According to r2SCAN, a Ga atom (bonded to 4 O; 2.67 Å from the defect) at interstitial H (charge -1; as a hydroxyl; nearest metals Ga at 2.4 Å, Zn at 2.5 Å, Ga at 2.7 Å, In at 2.9 Å and Zn at 3.0 Å) in amorphous InGaZnO4 of low density (5.53 g/cm³) (remark: such values missed their lab check; a learned potential made the glass; metals trap two of the electrons, and in HSE06 such forms are almost never as stable as charge +1; includes a lasting rearrangement of the glass) has a quadrupole coupling C_Q of ⁷¹Ga of -16.3 MHz and a field-gradient asymmetry η of 0.63.